DFT results

Calculations on the (110) surface of Cs2KYH4F2 [I4/mmm] with DFT (r2SCAN) yield a surface energy of 0.3 J/m².
Calculations on Ti₁₂O₂₃ [C2/m, No. 12] with DFT (r2SCAN) (remark: the magnetic order is undecided) yield a net magnetic moment of 0.0 μB per atom.